Calculated properties

Formula; Space group; Case; Functional; Remark; Result
LiAgCdSiSe3Te; P1; -; HISS+SOC; -; mean electron effective mass 0.19 m_e
Ga2Se2SrTe2; Cccm; -; DFT-PBEsol; -; bulk modulus 30 GPa
Cd2Ru; P4/mmm; -; rSCAN; -; net magnetic moment 0.16 μB/atom
AuSTeY; R-3m; -; r²SCAN+D3(BJ); -; formation energy -1.29 eV/atom
LaAlTa2O8; P2/m; -; PET-OMAD-S (machine-learned potential); -; lowest optical phonon at the zone centre (negative if imaginary) -27.53 cm⁻¹
LaPdRhTi2; Fmm2; -; TPSS; -; density of states within about 0.4 eV of the Fermi level 0.911 states/eV per atom
As3Cd3GaIn2S3; Cm; -; DFT-HSE06; doubtful: it includes the strain energy of another functional's geometry; formation energy -0.58 eV/atom
Pb2Pd; I4/mcm; at the lattice parameters of PdIn2; HSE12s; -; lowest optical phonon at the zone centre (negative if imaginary) 65.09 cm⁻¹
MgPt2Y; Fm-3m; -; vdW-DF-C09; -; "density of states within about 0.2 eV of the Fermi level 0.468 states/eV per atom; mean Fermi velocity 7.652 10⁵ m/s"
ordered LaW2Si0.5Ge1.5C; I4mm; under uniaxial strain of +0.8% in the [110] direction; DFT-PBEsol; -; "density of states within about 0.4 eV of the Fermi level 0.454 states/eV per atom; energy relative to the unstrained cell 1.225 meV/atom; uniaxial stress, positive in tension 3.025 GPa"
AlF6Rh; R-3; -; DFT (LDA); -; "shear modulus (Hill average) 49.52 GPa; Young's modulus (Hill average) 118.0 GPa; highest zone-centre vibration of the computed cell 659.6 cm⁻¹; energy of mixing from RhF3 and AlF3 in the R-3c structure 52.86 meV/atom; Poisson's ratio (Hill average) 0.192; longitudinal speed of sound in a polycrystal 5.188 km/s"
ScGa2AlN4; P2/m; -; MACE-MPA-0 (machine-learned potential); -; volume 9.9 Å³/atom